* CsKNa2Te2 in P4mm, no. 99, ε_biax = +2.4% in the (110) plane: hybrid DFT (HSE06) (remark: without LO-TO splitting) maximum zone-center phonon frequency (no LO-TO splitting) 173 cm-1
* VRuCo2 in P4/mmm: MACE-MPA-0 (machine-learned potential) elastic tensor component C44 168.5 GPa, isotropic Poisson ratio (VRH) 0.286, longitudinal wave speed cL in a polycrystal 6.595 km s⁻¹, shear sound speed (polycrystalline) 3.610 km s⁻¹, elastic Debye temperature θD 524.5 K